First-principles data

| crystal | symmetry | case | functional | remark | isotropic ⁹¹Zr hyperfine coupling a [MHz] |
|---|---|---|---|---|---|
| monoclinic zirconium(IV) oxide | #14 | complex formed by a native O interstitial and a Ti-on-Zr substitution, charge -1, spin 1/2, about C1 symmetry, nucleus: Zr with 8 O at 2.07 to 2.35 Å, 2.13 Å from the atom with the most spin | r2SCAN on HSE06 geometries | this charge is never the stable one; the isotropic part is numerically unsure by about 3 MHz; the isotropic part lacks core polarization; in a test radical the isotropic part was over 25% off the all-electron value | 14.0 |
| zircon-type ZrSiO4 | - | complex formed by a H interstitial and a F-on-O substitution, charge +1, spin 1/2, about C1 symmetry, nucleus: Zr with 7 O at 2.12 to 2.49 Å and 1 F at 2.35 Å, with the most spin | r2SCAN on HSE06 geometries | hardly checked against measurements for such a metal; this charge is never the stable one; much of the isotropic part may be the PAW potential's error; the isotropic part is numerically unsure by about 3 MHz; the orbital term is left out, and may be large; the isotropic part lacks core polarization; in a test radical the isotropic part was over 25% off the all-electron value | 178 |
| ordered Hf0.5Zr0.5O2 | #7 | Au-on-Hf substitution, polar orthorhombic phase, Hf and Zr in alternate (001) planes, charge -2, spin 1/2, about C1 symmetry, nucleus: Zr with 7 O at 2.05 to 2.23 Å, 3.44 Å from the atom with the most spin | DD-PBE0 on HSE06 geometries | hardly checked against measurements for such a metal; the isotropic part is numerically unsure by about 3 MHz; the isotropic part lacks core polarization | 2.75 |
| alpha-quartz silicon(IV) oxide | - | complex formed by a Zr-on-Si substitution and a B-on-Si substitution, charge 0, spin 1/2, about C1 symmetry, nucleus: Zr with 5 O at 1.91 to 2.84 Å, part of the defect, 2.06 Å from the atom with the most spin | HSE06 | the isotropic part is numerically unsure by about 3 MHz; the isotropic part lacks core polarization | 1.82 |